Calculated properties

- Sc-doped polar orthorhombic HfO2 (Pca2₁) with Sc on 6.25% of cation sites and charge-compensating vacancies on 1.56% of O sites, (111) film at +2% biaxial strain, one quasi-random Hf30Sc2O63 cell, uniform polarization reversal through the tetragonal structure: DFT (r2SCAN) (remark: not checked against measurements) switching barrier 51.9 meV per formula unit, energy of the reversed state relative to the start, with the dopants left in place 8.5 meV per formula unit, spontaneous polarization (half the charge switched along c) 43.1 μC/cm²
- wurtzite-type GaN with chromium substituted on 8.33% of the cation sites, stress-free, one quasi-random Ga44Cr4N48 cell, uniform polarization reversal through the layered hexagonal structure: DFT (PBEsol) (remark: not checked against measurements) switching barrier 395.2 meV per formula unit, energy of the reversed state relative to the start, with the dopants left in place -0.1 meV per formula unit